Simulation summary

Formula	System	Functional	Remark	Thermodynamic energy threshold E_thr at 0 K [eV]
gas-phase ion-pair formation e⁻ + SnCl2(py) → SnCl(py)⁺ + Cl⁻ + e⁻	py: pyridine	ωB97M-V//ωB97X-D3(BJ)	not checked against measurements	6.26